{"formula": "La₂AgAuO₄", "sg": "P-1, #2", "case": "+2% strain along [010], no Poisson relaxation", "xc": "PBEsol", "energy relative to the unstrained cell [meV/atom]": 2.570, "uniaxial stress, positive in tension [GPa]": 2.519}